First-principles data

Compound & System & Method & Remark & Adsorption energy (negative if bound) [eV] \\
\hline
dicobalt hexacarbonyl tert-butylacetylene adsorbed on α-quartz SiO2(0001) with 9.7 geminal silanols per nm² & molecular adsorbate, areal density 0.70 nm⁻² & RPBE-D3//r2SCAN+rVV10 & the same calculation in r2SCAN+rVV10 missed its lab check & -0.67 \\